DFT results

[PBEsol] Ni4Cu3Zn (I4/mmm, no. 139), -1.6% biaxial strain in the (100) plane: strain energy E_s = 7.105 meV atom⁻¹, average in-plane stress (σ_xx + σ_yy)/2 (tensile > 0) = -6.619 GPa
[RPA@r²SCAN] Sn2SSe (P-4m2): formation energy from the elements = -0.10 eV atom⁻¹